compound & space group & theory & formation energy [eV/atom] \\
\hline
MgTi3O4 & P-1 & r2SCAN+U & -2.69 \\